First-principles data

## a free-standing (101) film of 8 cation layers cut from polar orthorhombic (Pca21) HfO2, polar axis c, with 1 × (O replaced by 2 F) on each face per 36 Å² cell
r²SCAN+rVV10 results
remark: not checked against measurements; it may have no barrier to the lower form; only metastable; the k-mesh can miss a band edge
ionisation energy (polarization's positive face): 6.37 eV
ionisation energy (polarization's negative face): 8.72 eV
electron affinity (polarization's positive face): 3.00 eV
electron affinity (polarization's negative face): 5.35 eV
computed band gap (counting any surface states): 3.4 eV

## a-SiO2 slab with 4.1 surface OH per nm², full inhibitor layer of tris(dimethylamino)(methyl)silane (bound by SiMe(NMe2)3 + H* → SiC5H15N2* + C2H7N), 1.4 molecules per nm² in a 1.45 nm² surface cell
r²SCAN+rVV10 results
remark: this method missed its lab check on layers' densities and losses; one patch of a glass that a learned potential made; the slab has a lower form
mean reaction energy per molecule: -1.34 eV
reaction energy of putting back the most weakly held molecule: -1.28 eV

## InGaZnO4 with an amorphous structure, O atom (neighbours Ga at 1.86 Å (which has 5 O), Zn at 1.97 Å (4 O), Zn at 2.14 Å (5 O), In at 2.20 Å (5 O)), quenched structure 6, no defects, broadening of 1 eV, energy axis shifted so the ZnO peak matches experiment
r²SCAN with a full core hole results
remark: not checked against measurements; a learned potential made the glass
peak cross-section of the O K-edge absorption (1st of 3 peaks): 1.05 Mb
peak cross-section of the O K-edge absorption (2nd of 3 peaks): 1.03 Mb
peak cross-section of the O K-edge absorption (3rd of 3 peaks): 0.66 Mb

## β-Si3N4(0001) with 6.0 NH2 and 6.0 NH per nm², etch step (*N)2(*NH)Ge(NH2) + HF(g) → (*N)2(*NH)GeF + NH3(g) (HF replacing NH2; Ge in place of the reacting Si atom), 1.50 nm² cell
HSE06-D3(BJ)//r²SCAN+rVV10 with a ωB97M-V cluster correction results
remark: r2SCAN+rVV10 missed its lab check on barriers; a higher saddle may lie on the way; the saddle covers only a later part of the step; the saddle covers only part of the step
reverse barrier (from the adsorbed products): 1.18 eV

## conversion of surface-bound SiHN(C(CH3)(NCH(CH3)2))(CH(CH3)2) to surface-bound SiN(C(CH3)(NCH(CH3)2))(CH(CH3)2) plus one hydrogen adatom on the cobalt/silicon-terminated (100) face of CoSi
harmonic transition-state theory on RPBE//rev-vdW-DF2 results
log10 of the forward rate constant in s⁻¹ (200 °C): 13.0
log10 of the forward rate constant in s⁻¹ (300 °C): 13.1
log10 of the forward rate constant in s⁻¹ (400 °C): 13.1
log10 of the backward rate constant in s⁻¹ (300 °C, per site at unit coverages): 11.2

## the aqueous equilibrium [Ru(H2O)6]³⁺ + CN⁻ ⇌ [Ru(CN)(H2O)5]²⁺ + H2O, ligand, in any protonation state: cyanide
r²SCAN-D4/SMD//B3LYP-D4 with no outer waters results
remark: the same calculation in ωB97M-V/SMD missed its lab check; the method's mean absolute error on like measurements is 8.8 log units
log10 of the binding constant at 25 °C: 31.4

## MoP [P-6m2], isolated [0001] wire in vacuum, 0.76 nm in diameter,, 10 atoms per unit cell, composition Mo5P5
RPBE on rescaled r²SCAN geometries results
remark: functionals differ widely on its moments
density of states at the Fermi level: 0.494 states/(eV atom)

## aqueous conversion of [HfF3(H2O)5]⁺ (dodecahedral, singlet) to [HfF3(H2O)4]⁺ (capped trigonal prismatic, singlet), atom balance closed with H2O(liq)
PBE0-D3(BJ)/SMD//B3LYP-D4 with no outer waters results
remark: not checked against measurements; a structure keeps a stray imaginary mode
standard Gibbs energy change at 25 °C: -4.8 kJ/mol

## clean Ru(0001), dicarbonyl(cyclopentadienyl)(ethyl)ruthenium adsorbed on a full inhibitor layer of acetic acid (bound by AcOH → C2H3O2* + ½ H2; 7.6 per nm²), 1.57 nm² periodic slab model
optB88-vdW//r²SCAN+rVV10 results
remark: not checked against measurements
molecular adsorption energy (negative if bound): -0.60 eV

## SiHBr2* → SiBr2* + H* on Mo(111)
optB88-vdW//rev-vdW-DF2 results
remark: the same calculation in rev-vdW-DF2 missed its lab check; the path may rise further; only an estimate, as no saddle converged; further bonds break past the saddle
activation barrier from the adsorbed reactant: 0.21 eV

## gaseous P(CF3)3, name: tris(trifluoromethyl)phosphine
ωB97M-V without VV10//ωB97X-D3(BJ) results
dipole moment: 1.01 D

## the aqueous equilibrium [InF5(H2O)]²⁻ + F⁻ ⇌ [InF6]³⁻ + H2O
ωB97M-V/C-PCM//B3LYP-D4 with no outer waters results
remark: the same calculation in ωB97M-V/SMD missed its lab check
log10 of the binding constant at 25 °C: 7.1

## gallium zinc oxide (amorphous, 1 Ga per 5 Zn), O atom (bonded to 4 Zn; 3.22 Å from the defect) at an O vacancy holding one H (charge +1; as H on metal; the missing O was bonded to 1 Ga and 2 Zn; nearest metals Ga at 1.9 Å, Zn at 2.0 Å, Zn at 2.6 Å, Zn at 2.8 Å and Zn at 2.9 Å)
r2SCAN results
remark: not checked against measurements; a learned potential made the glass; includes a lasting rearrangement of the glass; without the cell's charged background, about 0.2 eV higher per unit of positive charge; with the core hole its sign may differ
initial-state O 1s binding-energy shift (relative to its element's mean in the defect-free film): -0.17 eV
initial-state O 1s binding-energy shift (relative to the same atom without the defect): 0.21 eV

## Si-I, Fe at a substitutional site, charge -1, spin 5/2, about Td symmetry, nucleus: Fe with 4 Si at 2.39 Å, part of the defect and with the most spin
PBEsol on HSE06 geometries results
remark: not a gapped ground state in this method
net spin on the atom (in its Voronoi cell): 3.386 electrons

## SiH2I2 on Ir(111) with one fcc-hollow O per four surface Ir atoms in a (2×2) arrangement, coverage 0.98 per nm², reacted: split into SiHI (on Ir and O), OH (with O from the surface, unbound) and I (on Ir), 1 Si-H and 1 I-Si bonds opened
rev-vdW-DF2 results
remark: not checked against measurements; other products may be lower
reactive adsorption energy from the gas (negative if exothermic): -4.13 eV

## graphene-adsorbed HfCl4 (free-standing sheet, no substrate), molecular adsorption, coverage 0.77 nm⁻²
r²SCAN+rVV10 results
remark: not checked against measurements
adsorption energy (negative if bound): -0.43 eV

## a stack of MoSe2, WSe2 and WSe2 (bottom to top) in AbA BcB AbA stacking, sites lettered from the bottom, anions in capitals, strained to a common lattice
optB86b-vdW results
remark: not checked against measurements
lattice constant: 3.295 Å
interlayer binding energy (per interface): 24.74 meV/Å²
electrostatic potential step (vacuum above minus below): 39.6 mV
out-of-plane 2D polarization (positive upward): 0.351 pC/m

## gaseous FeBr, name: iron monobromide
B2GP-PLYP-D3(BJ)//ωB97X-D3(BJ) results
remark: a ground state's spin is unsure
electronic energy of the quartet relative to the sextet: 0.33 eV

## antiparallel ZrSe2/GaSe heterobilayer with AbbA AcB stacking (ZrSe2 on top), stacking notation starts at the bottom, capitals mark anions, common in-plane lattice imposed on the layers
optB86b-vdW results
remark: not checked against measurements; sensitive to the choice of valence shells
energy relative to AbbA BaC stacking: 62.16 meV per unit cell
interlayer spacing between the facing atomic planes: 3.700 Å

## third transition state for Si–N bond breaking in silicon nitride wet etching by aqueous OH⁻ (cluster model SiF3-NHSiH3), 3 further explicit waters, etchant at 1 mol/L, associative path; at this point: H transfer
B3LYP-D4/C-PCM results
Si-N distance (bond to the leaving group): 2.008 Å
magnitude of the imaginary frequency: 655 cm-1

## the gas-phase dissociative electron attachment e⁻ + W(iPr)Cl5 → W(iPr)Cl4 + Cl⁻
B2GP-PLYP-D3(BJ)//ωB97X-D3(BJ) results
remark: not checked against measurements
thermochemical threshold energy at 0 K: -1.40 eV

## gas-phase dissociation Ni(CO)2(py) → Ni(CO)(py) + CO, py: pyridine
ωB97M-V//ωB97X-D3(BJ) results
remark: not checked against measurements
bond dissociation energy at 0 K: 1.05 eV

## Pt [Fm-3m], isolated [110] wire in vacuum, 1.72 nm in diameter,, 43 atoms/cell, 300 K, I ∥ wire axis
r²SCAN on rescaled PBEsol geometries results
remark: not checked against measurements; the k-mesh may miscount a channel
ballistic conductance (Fermi level shifted by -0.2 eV): 39.8 G₀
ballistic conductance (Fermi level shifted by -0.1 eV): 41.5 G₀
ballistic conductance (Fermi level shifted by +0.1 eV): 38.6 G₀
ballistic conductance (Fermi level shifted by +0.2 eV): 34.6 G₀

## amorphous 3:1:1 indium-gallium-zinc oxide, O atom (bonded to 3 In and 1 Ga; 3.16 Å from the defect) at an O vacancy (charge +2; the missing O was bonded to 2 In and 1 Ga; nearest metals Ga at 1.9 Å, In at 2.2 Å, In at 2.2 Å, In at 3.4 Å and In at 3.8 Å)
LAK on r²SCAN geometries results
remark: such values missed their lab check; a learned potential made the glass; includes a lasting rearrangement of the glass
quadrupole coupling C_Q of ¹⁷O: -1.52 MHz